MS-B86bl predicts that CsCl-type SrSe (Pm-3m) has a hole mass (harmonic mean over directions) of 0.381 m_e.
DFT (PBEsol) predicts that ordered Ba₀.₅Sr₀.₅ZrAs₂O₈ (C2/m, #12) (remark: doubtful) has a hole mass (harmonic mean over directions) of 3.911 m_e.
DFT-LDA predicts that BeCdHgTe₃ (Cm, #8) has a hole mass (harmonic mean over directions) of 0.130 m_e.
DFT (PBEsol) predicts that PbCl2-type CdF₂ (+3% biaxial strain parallel to (010)) (remark: doubtful: two programs disagree under PBEsol) has a hole mass (harmonic mean over directions) of 6.059 m_e.